Simulation summary

| compound | space group | method | HSE06 ΔE_ads(F) [eV] |
|---|---|---|---|
| BaAl₂ThO₆(001) | P1̄, No. 2 | the study of adsorption in HSE06 (starting from r²SCAN's structures) | 2.36 |
| SrCdHf₂O₆(010) | Pmc2₁, No. 26 | the study of adsorption in HSE06 (starting from r²SCAN's structures) | 0.51 |